With transition-state theory on PBEsol with r2SCAN+rVV10's prefactor, we obtain for one adsorbed Cu atom at an A-type step (square, {100}-like step face) on Cu(111) (remark: the same calculation in r2SCAN+rVV10 missed its lab check on barriers; the prefactor is assumed, and may be tenfold off) an interlayer mass-transport rate per path, exchange mechanism, downward, at 25 °C of 78000 s⁻¹, an interlayer mass-transport rate per path, exchange mechanism, downward, at 100 °C of 2.4e+06 s⁻¹, an interlayer mass-transport rate per path, exchange mechanism, downward, at 250 °C of 1.2e+08 s⁻¹ and an interlayer mass-transport rate per path, exchange mechanism, downward, at 400 °C of 1e+09 s⁻¹.